DFT results

monoclinic hafnium oxide in P2₁/c, N replacing O paired with Mg replacing Hf, in its lowest form at each charge by DFT-HSE06 (remark: not checked against measurements) => relaxation volume (charge +1, Fermi level at the valence band top) 2.9 Å³, relaxation volume (charge +1, Fermi level at the conduction band bottom) 2.9 Å³, slope of the formation energy with tensile biaxial strain in the (001) plane (charge +1, Fermi level at the valence band top) -129 meV/%, slope of the formation energy with tensile strain under uniaxial stress along [100] (charge +1, Fermi level at the valence band top) -81 meV/%
zincite (zinc oxide), Zn-site vacancy paired with Si replacing Zn, in its lowest form at each charge by DFT-HSE06 (remark: not checked against measurements) => relaxation volume (charge 0) -2.3 Å³, slope of the formation energy with tensile biaxial strain in the (001) plane (charge 0) -6 meV/%, slope of the formation energy with tensile strain under uniaxial stress along [100] (charge 0, minimum over orientations) -20 meV/%, slope of the formation energy with tensile strain under uniaxial stress along [100] (charge 0, maximum over orientations) 14 meV/%
sapphire (alumina), Zr replacing Al, in its lowest form at each charge by DFT-r2SCAN (remark: not checked against measurements) => relaxation volume (charge -1, Fermi level at the valence band top) 14.6 Å³, relaxation volume (charge -1, Fermi level at the conduction band bottom) 6.7 Å³
4H-silicon carbide in P6₃mc, P replacing Si paired with F replacing C, in its lowest form at each charge by DD-r²SCAN (remark: not checked against measurements) => relaxation volume (charge +2, Fermi level at the valence band top) 3.9 Å³, relaxation volume (charge +2, Fermi level at the conduction band bottom) 4.8 Å³, slope of the formation energy with tensile biaxial strain in the (001) plane (charge +2, Fermi level at the valence band top) -192 meV/%, slope of the formation energy with tensile strain under uniaxial stress along [100] (charge +2, Fermi level at the valence band top, minimum over orientations) -138 meV/%, slope of the formation energy with tensile strain under uniaxial stress along [100] (charge +2, Fermi level at the valence band top, maximum over orientations) -43 meV/%
c-silicon, interstitial H paired with a substitutional C impurity, in its lowest form at each charge by DFT-HSE06 => relaxation volume (charge +1, Fermi level at the valence band top) -10.0 Å³, relaxation volume (charge +1, Fermi level at the conduction band bottom) -12.8 Å³, slope of the formation energy with tensile biaxial strain in the (001) plane (charge +1, Fermi level at the valence band top) 77 meV/%, slope of the formation energy with tensile strain under uniaxial stress along [110] (charge +1, Fermi level at the valence band top, minimum over orientations) -7 meV/%, slope of the formation energy with tensile strain under uniaxial stress along [110] (charge +1, Fermi level at the valence band top, maximum over orientations) 78 meV/%
ScSi (scandium monosilicide) in Cmcm, Sc interstitial, in an open site, not as a dumbbell, lowest such form found by DFT-r2SCAN => relaxation volume (96-site supercell) 20.6 Å³, Bader charge of the interstitial Sc atom 0.77 e
MnP-type nickel monosilicide, P replacing Si by DFT-PBEsol (remark: not checked against measurements) => relaxation volume -0.4 Å³, slope of the formation energy with tensile biaxial strain in the (001) plane -4 meV/%, slope of the formation energy with tensile strain under uniaxial stress along [100] 1 meV/%
bixbyite In2O3 in Ia-3, Al on In's site next to N on O's site, in its lowest form at each charge by DFT-HSE06 (remark: not checked against measurements) => relaxation volume (charge 0) -9.4 Å³